Computed values

Crystal, Space group, System, Method, Remark, Result
GaAs, -, "Si_As–V_Ga pair, charge -1, spin 1/2, about Cs symmetry, nucleus: As with 3 Ga at 2.46 Å, with the most spin", DD-PBE0 on HSE06 geometries, this charge is never the stable one; the isotropic part lacks core polarization, isotropic hyperfine coupling to arsenic-75 255 MHz; axial hyperfine interaction parameter b for ⁷⁵As (where A∥ = a + 2b) 168 MHz
HfC, Fm-3m, "Pd migration by the vacancy mechanism, on C's site, paired with a vacancy of C", optB86b-vdW on r2SCAN geometries, the same calculation in r2SCAN missed its lab check, diffusion activation energy at constant vacancy concentration 3.44 eV
wurtzite AlN, P63mc, "Ge on Al's site next to Ti on Al's site, charge -1, spin 1/2, about Cs symmetry, nucleus: Al with 4 N at 1.80 to 1.91 Å, 3.05 Å from the atom with the most spin, mean of 2 alike", r2SCAN on HSE06 geometries, -, ²⁷Al nuclear quadrupole coupling constant (NQCC) -6.22 MHz; Voronoi atomic spin population ρ 0.002 electrons
CH3CH(CH3)OH* → CH3C(CH3)OH* + H* on Rh(111) precovered with 3.0 PF3/nm², -, supercell area of 1.01 nm², harmonic transition-state theory on rev-vdW-DF2, "this method missed its lab check on clean surfaces' barriers; may be too fast, as any rise to the separated fragments isn't counted", log10 of the rate constant of the forward reaction in s⁻¹ at 200 °C 5.5; log10 of the rate constant of the forward reaction in s⁻¹ at 300 °C 6.7; log10 of the rate constant of the forward reaction in s⁻¹ at 400 °C 7.6
zinc-blende SiGe, F-43m, "Sn on Ge's site next to a vacancy of Si, an ordered alloy, charge 0, spin 1, about C3v symmetry, nucleus: Ge with 3 Si at 2.40 to 2.45 Å, with the most spin, mean of 3 alike", r2SCAN on HSE06 geometries, the ground state is unsure; probably depends on the cell's size; the isotropic part lacks core polarization, isotropic ⁷³Ge hyperfine constant -46.3 MHz; ⁷³Ge anisotropic hf coupling A_aniso (A∥ = A_iso + 2A_aniso) -5.90 MHz
clean (-111) face of HfO2 in the monoclinic phase, -, "F atom (bonded to Cl) of intact adsorbed ClF3, adsorption density 0.76 nm⁻²", PBEsol ΔSCF on r2SCAN+rVV10 geometries, "its lab check passed, but had no case like this; at best metastable, as a reacted form is lower; less sure, as electrons probably drifted into a level that the hole pulls down", binding energy E_b of the fluorine 1s level with respect to the vacuum level of the surface without adsorbates (calibrated to one measured line) 689.63 eV
"thermal atomic layer deposition of Pt on Pt(111) from PtF6 and Si2H6, with PtF6 dosed first", -, "doses: 10 Pa for 2 s then 100 Pa for 10 s, with 5 s purges", a mean-field microkinetic model on rev-vdW-DF2 (worse than guessing on published processes), "this model missed its lab check; some by-products' volatility is assumed; saturation is unsure, as dense layers rebuild the surface; no growth of Pt; that may be false, as this functional puts deposition too far uphill; a gap in growth may be false, as a full layer can jam in the model", net Pt atom uptake per ALD cycle at 200 °C 0.026 atoms/nm²
"H-terminated Ge(111) surface, one H atop each top Ge atom, after Cl substitution of 4.8 H nm⁻²", -, "removal of one surface atom as GeCl4(g), 1.25 nm² supercell", HSE06//r2SCAN+rVV10, not checked against measurements; an upper bound, "energy cost of removal at the easiest site found, with any ligands abstracted from the surface 4.93 eV"
near-interface H interstitial in Al2O3/Ge(001), -, "0.9 Å into the amorphous Al2O3 from interface 1, the upper (001) face of Ge against Al2O3, bonded to 1 O at charge +1, bonded to 1 O at charge -1, Fermi level at the VBM of Ge, against H2 molecules", HISS, "one site in one model; includes a wider rearrangement of the stack; the H stays a proton, with its electrons on the stack's own atoms; not checked against measurements", defect formation energy in charge state 0 -0.37 eV; defect formation energy in charge state -1 -0.24 eV
cubic Y2O3, -, "Hf_Y center, at the Y site with 6 O neighbors (average distance 2.28 Å), spin moment 1 μB in the 0 charge state and 0 μB in the -1 charge state, with the 0 charge state in a metastable structure", r2SCAN, the host also self-traps holes; such values missed their lab check, emission FWHM at 0 K for hole capture in charge state -1 0.46 eV
the reaction N2H4* → 2 NH2* on Ru(10-15) precovered with 1.8 PhEt per nm², -, "1.69 nm² cell, PhEt: ethylbenzene", RPBE//rev-vdW-DF2, the clean surface's cell may differ in width, "coverage-induced shift of the transition-state energy from its clean-surface value, both relative to the gas phase 0.84 eV"
gaseous Cr(CO)5(PH3)⁺, -, "doublet, cation of: pentacarbonyl(phosphine)chromium", ωB97X-D3(BJ), -, net Hirshfeld charge on the Cr atom 0.25 e; lowest CO ligand charge (Hirshfeld) 0.08 e; most positive carbonyl ligand charge (Hirshfeld) 0.12 e; Hirshfeld partial charge on the phosphine ligand 0.33 e; net Hirshfeld spin population at the Cr site 0.86; Hirshfeld spin population per carbonyl ligand (minimum value) 0.02
gas-phase ion-pair formation e⁻ + P(NHMe)3 → P(NHMe)2⁺ + NHMe⁻ + e⁻, -, -, B2GP-PLYP-D3(BJ)//ωB97X-D3(BJ), not checked against measurements, reaction threshold energy from thermochemistry at 0 K 8.34 eV
pristine Ta(110), -, "F atom (in F4W; bonded to W, and to Ta of the surface; one of 3 alike) of reacted WF6 (split into F4W (on Ta) and 2 × F (on Ta)), adsorption density 0.81 nm⁻²", RPBE ΔSCF on r2SCAN+rVV10 geometries, not checked against measurements; other products may be lower, "BE(F 1s) + Φ(adsorbate-free surface) − BE(F 1s, F bonded to W in WF6 gas) -3.20 eV"
β-Ga2O3, C2/m, "Ge on Ga's site next to interstitial O, charge 0, spin 1/2, on the Ga site with 4 O at a mean 1.84 Å, about C1 symmetry, nucleus: Ga with 6 O at 1.94 to 2.10 Å, 2.9 Å from the atom with the most spin", PBEsol on HSE06 geometries, this charge is never the stable one; the isotropic part lacks core polarization, ⁶⁹Ga isotropic hyperfine coupling -23.5 MHz; axial hyperfine coupling constant b of ⁶⁹Ga (with A∥ = a + 2b) -0.47 MHz
2H-MoS2, P63/mmc, "C on S's site next to C on S's site, 2H polytype, at the measured lattice, charge -2, D3h symmetry, local vibrational mode: the 4th highest of 4, mostly of atoms other than the defect's C and C, in a phonon gap", r2SCAN, "its lab check passed, but had no case like this", change in harmonic wavenumber when both of the defect's carbon-12 atoms are replaced by carbon-13 -0.5 1/cm
amorphous gallium-zinc oxide (1:2 Ga:Zn), -, "O atom (bonded to 2 Ga and 1 Zn; to 1 Ga and 2 Zn without the defect; 2.79 Å from the defect) at interstitial H (charge -1; as H on metal; nearest metals Ga at 1.5 Å, Ga at 2.6 Å, Zn at 2.9 Å, Zn at 3.0 Å and Ga at 3.1 Å)", HSE06 on r2SCAN geometries, such values missed their lab check; a learned potential made the glass; usually not the lowest form at this charge; includes a lasting rearrangement of the glass, C_Q (e²qQ/h) of ¹⁷O 5.17 MHz
antipolar orthorhombic Hf0.5Zr0.5O2 (space group Pbca) in which scandium substitutes for 3.12% of the cations and fluorine for 1.56% of the anions, -, "zero pressure, one Zr16Hf15ScO63F SQS", PBEsol, not checked against measurements, energy referenced to the polar Pca21 structure -12.7 meV per formula unit
rutile GeO2, P42/mnm, B_O center, r2SCAN with HSE06 band edges, an unsure finite-size correction; such peaks were too low in GaN, "free-to-bound emission peak (radiative electron capture, initial q = +5) 0.96 eV"
Ta2N, P-31m, "Cd on N's site, the lowest of the inequivalent sites, rich limits set by the pure elements or spontaneous vacancies, ignoring other compounds", RPBE on r2SCAN geometries, not checked against measurements, "solution energy of Cd under Ta-rich conditions, relative to bulk Cd 7.24 eV; solution energy of Cd under N-rich conditions, relative to bulk Cd 9.59 eV"
a 4-atom Fe cluster on monolayer WS2, -, unreacted with the surface, PBEsol, the same calculation in r2SCAN+rVV10 missed its lab check; the flat form isn't level, ΔE(upright or heaped − flat-lying) -0.97 eV
amorphous In-Ga-Zn-O (In:Ga:Zn = 1:4:1), -, "O atom (bonded to 1 In and 2 Ga at 1.81 to 2.07 Å), defect-free, melt-quenched sample 5", HSE06 on r2SCAN geometries, such values missed their lab check; a learned potential made the glass, C_Q (e²qQ/h) of ¹⁷O 4.93 MHz
4-layer GaS with AbbA BccB CbbC BccB stacking, -, "stacking sequence read from the bottom up, capital letters denote anions", HSE06 on r2SCAN+rVV10 geometries, not checked against measurements, valence band edge E_v at the zone centre relative to the vacuum above the top surface -6.282 eV; share of the VBM partial charge density in layer 1 from the bottom 14 %; share of the VBM partial charge density in layer 2 from the bottom 37 %; share of the VBM partial charge density in layer 3 from the bottom 36 %; share of the VBM partial charge density in layer 4 from the bottom 13 %; CB edge position (M point) vs. top vacuum level -3.746 eV
diamond cubic Si, Fd-3m, "Se on Si's site next to Sn on Si's site, in its lowest form at each charge", DD-r2SCAN, -, "min eig(P_ij), elastic dipole tensor, q = +2, E_F − E_VBM = 0 (positive for expansion) 9.8 eV; middle of the three eigenvalues of the elastic dipole P, charge state q = +2, Fermi level pinned at the VBM, P > 0 for expansion 10.7 eV; highest elastic dipole principal value for the defect with charge +2, Fermi level at the top of the valence band (expansion positive) 10.7 eV"